Simulation summary

| Crystal | Symmetry | Case | Theory | Remark | Result |
|---|---|---|---|---|---|
| (101) tetragonal Ti2Ge surface | I4/mcm | thickness t = 3.9 Å | HISS | - | computed band gap 0.00 eV |
| rhombohedral Au2SnSb | R-3m | - | PBEsol | - | volume 22.5 Å³/atom |
| hexagonal HfTe2 | P6_3mc | neutral Hf interstitial, 24-atom simulation cell | mBEEF | - | density of states within about 0.4 eV of the Fermi level 0.422 states/eV per atom |
| rhombohedral SrZrPI | R3m | Na-on-Sr substitution, 1 of 7 replaced | OFR2 | doubtful: it includes the strain energy of another functional's geometry | substitution energy 0.80 eV |